Calculated properties

Q: What does PBEsol give for tetragonal BeAg2SiO4 (I-4)?
A: The ΔH$_f$ is -1.76 eV atom⁻¹.

Q: What does PBEsol give for In$_2$GaAsPSb (Cm)?
A: The ΔH$_f$ is -0.17 eV atom⁻¹.

Q: What does LDA give for BaCaS$_2$ (P6$_3$/mmc)?
A: The ΔH$_f$ is -2.44 eV atom⁻¹.

Task: estimate the r²SCAN+D3(BJ) result for TiCuB (Cmcm).
Answer: ΔH$_f$ -0.66 eV atom⁻¹

Task: estimate the LDA result for InGa$_6$P$_7$ (Imm2) (remark: doubtful: it includes the strain energy of another functional's geometry).
Answer: ΔH$_f$ -0.39 eV atom⁻¹

Task: estimate the r2SCAN result for In$_2$Ga$_2$Sb$_3$As (C2).
Answer: ΔH$_f$ -0.27 eV atom⁻¹

Q: What does PET-OMAD-S (machine-learned potential) give for CsGaTe$_2$ (P-1) (remark: doubtful)?
A: The ΔH$_f$ is -0.70 eV atom⁻¹.

Q: What does BEEF-vdW give for FrPtH (Cmcm)?
A: The ΔH$_f$ is -0.23 eV atom⁻¹.

Q: What does r2SCAN give for MgLaZn$_2$Cd (I-4m2)?
A: The ΔH$_f$ is -0.32 eV atom⁻¹.

Task: estimate the PBEsol result for MoPd$_3$Se$_8$ (R-3).
Answer: ΔH$_f$ -0.32 eV atom⁻¹

Q: What does r2SCAN give for LaIr$_2$Al$_2$B (P4/mmm)?
A: The ΔH$_f$ is -0.74 eV atom⁻¹.

Task: estimate the HSE06 result for Y6AlSn (P4/mmm) (remark: doubtful: it includes the strain energy of another functional's geometry).
Answer: ΔH$_f$ -0.32 eV atom⁻¹

Q: What does vdW-DF-C09 give for Mg$_4$STe$_3$ (Amm2)?
A: The ΔH$_f$ is -0.99 eV atom⁻¹.

Q: What does rev-vdW-DF2 give for Ta$_4$SnC$_2$As (P-6m2)?
A: The ΔH$_f$ is -0.50 eV atom⁻¹.

Q: What does PBEsol give for W$_2$VSi$_6$ (C222)?
A: The ΔH$_f$ is -0.47 eV atom⁻¹.

Task: estimate the MACE-MPA-0 (machine-learned potential) result for BaInGaTe$_4$ (P-42m).
Answer: ΔH$_f$ -0.82 eV atom⁻¹

Task: estimate the LDA result for Sc$_2$InYN$_4$ (Cmmm).
Answer: ΔH$_f$ -1.62 eV atom⁻¹

Q: What does PBEsol give for SrCaTi$_2$O$_6$ (Imm2)?
A: The ΔH$_f$ is -3.24 eV atom⁻¹.

Task: estimate the SevenNet-0+D3(BJ) (machine-learned potential) result for MgZnCd$_2$S$_2$Se$_2$ (Pm).
Answer: ΔH$_f$ -0.82 eV atom⁻¹

Task: estimate the PBEsol result for GePb$_3$ (I-42d).
Answer: ΔH$_f$ 0.30 eV atom⁻¹

Task: estimate the PBEsol result for MgTiZnGa (Pmmm).
Answer: ΔH$_f$ -0.28 eV atom⁻¹

Q: What does HSE06 give for BaTiAs$_2$O$_8$ (C2/m)?
A: The ΔH$_f$ is -2.19 eV atom⁻¹.

Task: estimate the optB88-vdW result for TiTaPtAl5 (P4/mmm) (remark: doubtful: it includes the strain energy of another functional's geometry).
Answer: ΔH$_f$ -0.38 eV atom⁻¹

Q: What does PET-OMat-S (machine-learned potential) give for Hf$_2$S$_3$Te (Pm) (remark: doubtful: it includes the strain energy of another functional's geometry)?
A: The ΔH$_f$ is -1.39 eV atom⁻¹.